formula & space group & system & method & computed band gap [eV] & experiment \\
\hline
bismuth tantalum niobium oxide Bi$_{2}$TaNbO$_{8}$ & P2 & 1/1 SL & DFT-PBEsol & 2.37 & - \\
GeIBr & P-3m1 & 4 + 4 superlattice & hybrid DFT (HSE06) & 2.25 & - \\
zirconium niobium carbide ZrNbC & P3m1 & 1/1 SL & hybrid DFT (HSE06) & 0.00 & - \\
molybdenum arsenide MoAs & P-6m2 & - & DFT-PBEsol & 0.00 & - \\
manganese palladium germanide MnPd$_{2}$Ge & Cmcm & - & MGGAC & 0.00 & - \\
hafnium indium carbide Hf$_{2}$InC & R-3m & - & WC & 0.00 & Hf2InC (211 MAX phase, P63/mmc): band gap 0 eV (a metal, no gap) \\
La$_{4}$PTeSe$_{2}$ & P2/m & - & DFT-PBEsol & 0.00 & - \\
InSeH & Pm & - & rev-vdW-DF2 & 1.40 & - \\
zinc hafnium oxide ZnHfO$_{3}$ & R3c & - & optB88-vdW & 3.76 & - \\
Co4PdPtNi6 & P3m1 & 1 + 1 superlattice & DFT (LDA) & 0.00 & - \\
CdSiN2 & I-42d & - & RS-DDH & 3.20 & - \\
CuSF & C2/m & - & HISS+SOC & 0.00 & - \\